## an O vacancy with added 2 H near the interface of amorphous SiO2 on amorphous InGaZnO4 (model 2), 1.2 Å into the amorphous InGaZnO4 from interface 1
HISS results
remark: one site in one model; the defect moves or rebonds away from this site; an unsure charge correction; a lower structure may be missing; the passivant doesn't stay bonded at the defect; includes a wider rearrangement of the stack; not checked against measurements
EB (positive = exothermic binding) from 2 atomic H, same charge +2 on both sides of the reaction: 1.82 eV

## complex of one oxygen vacancy and 2 hydrogen atoms near the a-La₂O₃/a-SiO₂ interface, depth in a-SiO₂ = 1.6 Å, relative to interface 1
hybrid DFT (HSE06) results
remark: one site in one model; not checked against measurements
EB (positive = exothermic binding) from 2 atomic H, same charge 0 on both sides of the reaction: 5.03 eV
passivation energy gain relative to 2 free H atoms (positive = bound), for the Fermi level at EC in a-La₂O₃: 5.03 eV